DFT results

orthorhombic KCoZrS3 (Cmcm) was studied in r2SCAN shifted to the HSE06 gap, where its a-axis refractive index at 589 nm equals 2.92, its refractive index n along [010] at λ = 589 nm equals 2.58 and its n_c(589 nm) equals 3.36.
Within r2SCAN+rVV10 shifted to the HSE06 gap, triclinic C11H18CdO10 (P-1) is found to have a refractive index at 589 nm in a direction 32° from the a axis of 1.52, a refractive index n for 589 nm light polarised at 36° to the c axis of 1.75 and an index of refraction at 589 nm for light polarized almost perpendicular to the ac-plane of 1.77.
Within r2SCAN+U shifted to the HSE06 gap, orthoferrite SmFeO3 is found to have an a-axis refractive index at 589 nm of 2.30, a refractive index n along [010] at λ = 589 nm of 2.26 and a n_c(589 nm) of 2.29.
tetragonal ordered Hg0.5Zn0.5S (P-4m2) was studied in r2SCAN shifted to the HSE06 gap, where its refractive index at 589 nm (E ⊥ c) equals 2.72 and its n_c(589 nm) equals 2.90.
monoclinic cesium carbonate (P2_1/c) was studied in r2SCAN shifted to the HSE06 gap, where its refractive index n for 589 nm light polarised at 40° to the c axis equals 1.59, its refractive index n along [010] at λ = 589 nm equals 1.64 and its refractive index at 589 nm in a direction 33° from the a axis equals 1.65.
trigonal Ce6MnSi2S14 (P3) was studied in r2SCAN shifted to the HSE06 gap, where its refractive index at 589 nm (E ⊥ c) equals 2.54 and its n_c(589 nm) equals 2.56.
UO2(HSO4)2 (P21/c) was studied in r2SCAN shifted to the HSE06 gap, where its refractive index (589 nm, nearly ⊥ ab plane) equals 1.60, its refractive index n along [010] at λ = 589 nm equals 1.64 and its refractive index at 589 nm in a direction 3° from the a axis equals 1.66.
Within r2SCAN+U+rVV10 shifted to the HSE06 gap, CaMn(HAsO4)2·2H2O (P-1) is found to have a 589 nm refractive index along an indicatrix axis inclined at 49° to b of 1.66, a refractive index n for 589 nm light polarised at 26° to the c axis of 1.67 and a refractive index at 589 nm in a direction 42° from the a axis of 1.68.
BaSr3Co4O12 (P1) was studied in r2SCAN+U shifted to the HSE06 gap, where its refractive index n for 589 nm light polarised at 30° to the c axis equals 2.36, its 589 nm refractive index along an indicatrix axis inclined at 28° to b equals 2.37 and its refractive index at 589 nm in a direction 9° from the a axis equals 2.74.
Within r2SCAN+rVV10 shifted to the HSE06 gap, Tl3Bi2Cl9 (P321) is found to have a refractive index at 589 nm (E ⊥ c) of 2.14 and a n_c(589 nm) of 2.15.
Within r2SCAN shifted to the HSE06 gap, tetragonal CsAcF4 (P4/mmm) is found to have a refractive index at 589 nm (E ⊥ c) of 1.53 and a n_c(589 nm) of 1.52.
Within r2SCAN+rVV10 shifted to the HSE06 gap, triclinic C15H18N4O2 (P-1) is found to have a refractive index n for 589 nm light polarised at 22° to the c axis of 1.68, a 589 nm refractive index along an indicatrix axis inclined at 59° to b of 1.81 and a 589 nm refractive index along an indicatrix axis inclined at 31° to b of 1.82.